DFT results

| Formula | Space group | Case | Method | Remark | Configurational energy relative to the ordered Cm structure containing 75% unlike pairs [meV/atom] |
|---|---|---|---|---|---|
| ordered Sn$_{0.375}$Ge$_{0.625}$Se | Cm | Cm order with 25% unlike pairs | sX-LDA | doubtful: it includes the strain energy of another functional's geometry | 3.806 |